- bare NiAl(110) surface, Br atom (in Br3Si; bonded to Si; one of 2 alike) of reacted SiBr4 (split into Br3Si (on Al and Ni) and Br (on Al and Ni)), at a coverage of 1.08/nm²: RPBE ΔSCF on r2SCAN+rVV10 geometries (remark: not checked against measurements; other products may be lower) Br 3d5/2 BE shift (after adding the work function of the surface without adsorbates, reference: Br attached to Si in SiBr4 vapor) -2.55 eV
- amorphous SiO2 with 4.1 OH per nm², C atom (in C3H7Cl2Si; bonded to 3 H and C) of the adsorbed product of the step O-H* + Si(nPr)Cl3 → O-Si(nPr)Cl2* + HCl, coverage 0.69 per nm²: PBEsol ΔSCF on r2SCAN+rVV10 geometries (remark: not checked against measurements; one small patch, and a learned potential made the glass; the surface is metastable, as it has a lower form; the product may have lower forms) core-level C 1s binding-energy shift (relative to C bonded to 3 H and C in gaseous Si(nPr)Cl3) -0.74 eV
- reaction Ta(GeH3)Cl4(g) + e⁻ → TaCl4⁻(g) + GeH3(g): ωB97M-V//ωB97X-D3(BJ) (remark: not checked against measurements; a ground state's spin is unsure) thermochemical reaction threshold ΔE(0 K) -0.23 eV
- C impurity on an interstitial site at the 35.4° Σ27 (1 -4 1)/(-11 -4 5) asymmetric boundary in bcc Mo, site ranked 36 of 67 by stability with a machine-learned interatomic potential (1 = most stable), 0.79 solute atoms/nm²: LAK + Landauer transport (remark: the same calculation in r2SCAN missed its lab check on pure metals' clean boundaries) solute-induced increase in specific grain boundary resistance 0.047 fΩ m², specific resistance 1.04 fΩ m², mean probability of electron backscattering into the (1 -4 1) grain for incidence from that grain 55.5 %, mean probability of electron backscattering into the (-11 -4 5) grain for incidence from that grain 54.7 %, Landauer conductance per unit area 0.5280 ×10¹⁵ S/m²
- amorphous multicomponent oxide with In, Ga and Zn cations in a mole ratio of 4:2:3, O atom (bonded to 1 In, 2 Ga and 1 Zn; 2.98 Å from the defect) at an O vacancy holding one H (charge -1; as H on metal; the missing O was bonded to 2 In and 1 Ga; nearest metals Ga at 1.7 Å, In at 2.1 Å, Zn at 2.7 Å, In at 3.4 Å and Zn at 3.5 Å): r2SCAN (remark: such values missed their lab check; a learned potential made the glass; it may ionize in a larger cell; metals trap two of the electrons, and in HSE06 such forms are almost never as stable as charge +1; includes a lasting rearrangement of the glass) ¹⁷O quadrupole coupling C_Q (eQV_zz/h) -2.08 MHz, ηQ 0.72
- amorphous Al2O3 with 7.2 F per nm², surface Al atom (bonded to 2 O and F, and to Cl of the adsorbate; 1.6 Å below the adsorbate-free surface's top heavy atom) beside reacted BCl3 (split into BCl2 (on O) and Cl (on Al)), coverage 0.90 per nm²: HSE06 ΔSCF on r2SCAN+rVV10 geometries (remark: its lab check passed, but had no case like this; one small patch, and a learned potential made the glass; the surface is metastable, as it has a lower form; its calibration, in a metal, may not carry over; other products may be lower) Al 2p3/2 BE (vs. E_vac of the adsorbate-free surface, one-point calibration to experiment) 81.37 eV
- interface-adjacent H interstitial in the Al2O3/GaN(0001) heterostructure, 0.8 Å into the GaN from interface 2, the N face, (000-1), of GaN against Al2O3, bonded to 1 N at charge +1, bonded to 3 Al at charge -1, Fermi level at the VBM of GaN, against H2 molecules: r2SCAN (remark: one site in one model; its depth differs with its charge; not checked against measurements) ΔHf (q = -1) 3.26 eV
- prereactive complex in the gas-phase abstraction reaction of TaI5 with SiH3 forming TaI4 and SiH3I, multiplicity = 2: r2SCAN-D4//ωB97X-D3(BJ) (remark: not checked against measurements; strong spin-orbit coupling is left out) enthalpy at 298 K with respect to the infinitely separated reactants -16.2 kJ/mol
- Si(CH3)2(N(C(CH3)(NCH3))(CH3)) adsorbed on Ni(111): rev-vdW-DF2 minimum adsorbate–surface N–Ni distance 1.95 Å, minimum adsorbate–surface Si–Ni distance 2.31 Å, longest carbon-nitrogen bond length in the adsorbate 1.48 Å, length of the C–C bond in the adsorbed state 1.50 Å, N–Si bond length in the adsorbate 1.92 Å, Si–C bond length in the adsorbate 1.91 Å
- rutile (100) TiO2/ZrO2 SL, period of 3 + 1 cation planes, relaxed to zero stress, P2, referred to the parent rutile axes: PBEsol (remark: not checked against measurements; the cell is polar, so this may be a frozen ferroelectric's response; undoped rutile TiO2 comes out much too soft) ionic polarization calculated from formal charges 23.6 μC/cm2
- β-Ga2O3(010), hydroxylated, terminal OH 5.8 nm⁻², bridging OH 5.8 nm⁻², reaction O-GaEt2* + H2O → O-GaEt(OH)* + C2H6 (co-reactant's ligand exchange; following O-H* + GaEt3 → O-GaEt2* + C2H6; the grafted Ga is bonded to one O and one OH of the surface), 1.37 nm² surface cell: r2SCAN+rVV10 d(Ga-O) of the new bond, product 2.23 Å
- AlSb (aluminium antimonide) (#216), N on Sb's site at the intrinsic stacking fault on (111), defect charge 0, its bulk site taken as zero: PBEsol on rescaled r2SCAN geometries (VASP) (remark: not checked against measurements) relative energy of the site in a hexagonally stacked layer 0.5 Å from the fault centre towards the anion-terminated face -0.005 eV, site energy at 3.1 Å from the fault center toward the cation face (hexagonal stacking) -0.001 eV, relative energy of the site in a cubic-stacked layer 4.0 Å from the fault centre towards the anion-terminated face 0.008 eV
- amorphous multicomponent oxide with In, Ga and Zn cations in a mole ratio of 2:1:2, O atom (bonded to 2 In, 1 Ga and 1 Zn; 3.04 Å from the defect) at interstitial H (charge -1; as H on metal; nearest metals Zn at 1.6 Å, Ga at 1.8 Å, In at 3.0 Å, Zn at 3.5 Å and In at 3.5 Å): r2SCAN (remark: such values missed their lab check; a learned potential made the glass; usually not the lowest form at this charge; includes a lasting rearrangement of the glass) ¹⁷O quadrupole coupling C_Q (eQV_zz/h) 3.25 MHz, ηQ 0.34
- diamond cubic elemental silicon (#227), point defect Mo(Si), charge-state-specific ground-state geometry: DD-r2SCAN transition level ε(0/−1) measured from the VBM 1.08 eV, dε(0/-1)/dP, referenced to the VBM -12 meV/GPa, ∂(E_CBM − ε(0/-1))/∂P -5 meV/GPa [observed: Si (Fd-3m): defect level above the valence band = 0.3 eV (for Mo, acceptor)]
- amorphous InGaZnO4 with a low mass density of 4.75 g cm⁻³, In atom (bonded to 5 O; 3.78 Å from the defect) at an O vacancy holding one H (charge +1; as H on metal; the missing O was bonded to 2 In and 1 Ga; nearest metals Ga at 1.8 Å, In at 2.3 Å, In at 2.7 Å, Zn at 3.2 Å and In at 3.5 Å): HSE06 on r2SCAN geometries (remark: such values missed their lab check, which had only other elements; a learned potential made the glass) ¹¹⁵In quadrupole coupling C_Q (eQV_zz/h) 203 MHz
- 4-atom Mo cluster on bare Si0.5Ge0.5(100), with buckled dimers (p(2×2)), lowest in energy among the heaped or upright isomers: r2SCAN+rVV10 (remark: an atom lies within the surface; the heaped form may be barely stable, or a saddle) shortest Mo-Mo bond length in the cluster 2.32 Å, shortest adsorbate–Si(surface) distance 2.46 Å, Bader charge transfer from the cluster to the support (positive when the cluster loses electrons) 1.16 e, sum of the Hirshfeld spin moments of the cluster atoms 0.4 μ_B, E_adh, frozen free-cluster reference (positive = bound) 10.61 eV
- Al3Y (#194), point defect Al(i): r2SCAN (remark: not checked against measurements) migration volume in the basal plane -5.0 Å³, Vineyard attempt frequency in the basal plane 7.9 THz, absolute value of the imaginary vibrational frequency at the transition state for diffusion within the basal plane 1.7 THz
- a-In-Zn-O (cation ratio In:Zn = 1:3), O atom (bonded to 1 In and 3 Zn; 3.91 Å from the defect) at an O vacancy (charge +2; the missing O was bonded to 1 In and 3 Zn; nearest metals Zn at 2.0 Å, Zn at 2.3 Å, In at 2.6 Å, Zn at 2.7 Å and Zn at 3.3 Å): HSE06 on r2SCAN geometries (remark: such values missed their lab check; a learned potential made the glass) ¹⁷O quadrupole coupling C_Q (eQV_zz/h) 0.90 MHz
- 3R-stacked bilayer WSe2 (AbA BcB), site order bottom to top, uppercase = anion, symmetric double-gate doping, Tel = 300 K, fixed ions: r2SCAN+rVV10 (remark: not checked against measurements) proportion of carriers residing in layer 1 from the bottom for a total sheet electron density of 0.3×10¹³ cm⁻² 0.62, proportion of carriers residing in layer 2 from the bottom for a total sheet electron density of 0.3×10¹³ cm⁻² 0.38, proportion of carriers residing in layer 1 from the bottom for a total sheet electron density of 1×10¹³ cm⁻² 0.59, proportion of carriers residing in layer 2 from the bottom for a total sheet electron density of 1×10¹³ cm⁻² 0.41, proportion of carriers residing in layer 1 from the bottom for a total sheet electron density of 3×10¹³ cm⁻² 0.56, proportion of carriers residing in layer 2 from the bottom for a total sheet electron density of 3×10¹³ cm⁻² 0.44
- gas-phase dissociative electron attachment e⁻ + PH2(OiPr) → PH2 + OiPr⁻: CCSD(T)//ωB97X-D3(BJ) (remark: not checked against measurements) thermochemical reaction threshold ΔE(0 K) 1.61 eV
- N on O's site in amorphous In-Ga-Zn oxide (In:Ga:Zn = 2:1:1), at an O site originally bonded to Zn at 1.94 Å, In at 2.12 Å, In at 2.14 Å, In at 2.19 Å, Fermi level at the conduction band minimum, against ½N2 and ½O2: r2SCAN (remark: a learned potential made the glass; not checked against measurements, and a related check on crystals missed; a single hole may be bound too weakly; one site in one model) charged-state formation energy (q = 0) 4.95 eV
- reaction dmap* → CH3N(CH3)CH2C(CH3)O* + H* on Ni-terminated δ-Ni2Si(100) (axes b < a < c), dmap: 1-dimethylamino-2-propoxide: rev-vdW-DF2 carbon-hydrogen distance in the activated complex (bond being broken) 1.65 Å, modulus of the imaginary harmonic frequency of the transition structure on a rigid slab 631 cm^-1, net atomic Bader charges summed over the adsorbate in the transition state -0.80 e, ZPVE correction to the forward barrier height -0.17 eV
- wurtzite Al0.67Sc0.33N with B on 8.33% of the cation sites, (0001) film at 0% biaxial strain, one quasi-random Al28Sc16B4N48 cell, uniform polarization reversal through the layered hexagonal structure: r2SCAN+rVV10 spontaneous polarisation along c, taken as half the switched charge 98.1 μC/cm2, average anion displacement relative to the cations 0.905 Å, effective charge of an anion over its travel -3.04 e
- β-Si3N4 (P63/m), interstitial Al: r2SCAN with HSE06 band edges (remark: a lower state may be missing; the guest may have taken a host atom's site; such peaks were too low in GaN) photoluminescence peak energy for radiative recombination of a valence-band hole with the defect in charge state 0 2.14 eV
- bare W(110) slab, surface W atom (bonded to 10 W, and to C of the adsorbate; level with the adsorbate-free surface's top heavy atom; one of 2 alike) beside reacted AlMe3 (split into CH3Al (on W) and 2 × CH3 (on W)), at a coverage of 0.88/nm²: RPBE ΔSCF on r2SCAN+rVV10 geometries (remark: its lab check passed, but had no case like this; other products may be lower) W 4f7/2 XPS peak position on a Fermi-referenced binding-energy scale calibrated with one measured line 31.21 eV, W 4f7/2 core-level shift with respect to the substrate line -0.18 eV
- 4H-carborundum (#186), point defect Ca(Si), +1 charge state with 3 unpaired electrons, at the Si k site of the 4H polytype: PBEsol (partly with r2SCAN force constants) + T-matrix (remark: not checked against measurements; the defect's scattering is probably a little low; a weak resonance can come from the cell's size; leaves out scattering by the defect's spin or reorientation; from a small supercell, whose images affect the defect strongly) phonon-scattering resonance frequency f_res 3.9 THz
- Mo(C6H6)2 on C(100)-(2×1):H with one H per dimer carbon, molecular adsorption, coverage 0.99 nm⁻²: r2SCAN+rVV10 shortest non-bonded adsorbate H to surface H distance 2.21 Å
- asymmetric 21.8° grain boundary (1 -5 3)/(1 -17 5) (Σ21) in CsCl-type RhAl: RPBE (remark: not checked against measurements) grain-boundary energy γGB 1.48 J/m²
- Y3Tl5 (#63), DFT-r2SCAN optimised structure, b0 < a0 < c0: r2SCAN + SOC areal ballistic conductance for transport normal to the (111) plane 0.271 ×10¹⁵ S/m²
- interstitial O in amorphous In-Ga-Zn oxide (In:Ga:Zn = 5:1:6), at a site where it rests at charge 0 as a peroxide ion, with O bonded to In at 2.20 Å, In at 2.28 Å, In at 2.55 Å, and O bonded to In at 2.23 Å, In at 2.28 Å, Zn at 2.40 Å, Fermi level at the conduction band minimum, against ½O2: HSE06 (remark: a learned potential made the glass; not checked against measurements, and a related check on crystals missed; one site in one model; includes a lasting rearrangement of the glass) charged-state formation energy (q = -2) -0.62 eV
- Gd,Ga-codoped polar orthorhombic (Pca2_1) ZrO2 with Gd on 3.12% and Ga on 3.12% of the cation sites and compensating vacancies on 1.56% of the O sites, unstressed, one Zr30GdGaO63 SQS, uniform polarization inversion, polar → tetragonal → reversed polar: LDA (remark: not checked against measurements) energy difference between the reversed and initial states at fixed dopant positions 17.7 meV per formula unit, spontaneous polarisation along c, taken as half the switched charge 43.9 μC/cm2
- reaction of adsorbed HCl with adsorbed O to form adsorbed OH and adsorbed Cl on copper (111): RPBE//rev-vdW-DF2 Ea relative to separately adsorbed reactants 0.12 eV